NaBO2 (space group R-3c) / HSE / theoretical band gap: 6.04 eV
Zr4C3O (space group Cmmm) / r²SCAN / theoretical band gap: 0.00 eV
CeRu2CP (space group Cmcm) / r²SCAN / theoretical band gap: 0.00 eV
Mg2CoGa3 (space group Cmcm) / r²SCAN / theoretical band gap: 0.00 eV
Ag2BeSnSe4 (space group I-42m) / r²SCAN / theoretical band gap: 0.18 eV
Cs3SbSe3 (space group P213) / HSE / theoretical band gap: 3.09 eV
Zr3CN2 (space group P-3m1) / HSE / theoretical band gap: 0.00 eV
La12Ga20O47S (space group P1) / HSE / theoretical band gap: 3.96 eV